Within HSE06 (relaxed in HSE06), self-trapped holes (a peroxide at charge +2) in amorphous In-Ga-Zn oxide (In:Ga:Zn = 1:4:1) (Fermi energy at the CB minimum, relative to the defect-free film) (remark: a learned potential made the glass; not checked against measurements, and a related check on crystals missed) is found to have a standard deviation of the site-resolved formation energy at the valence band maximum (q = +2) of 0.46 eV.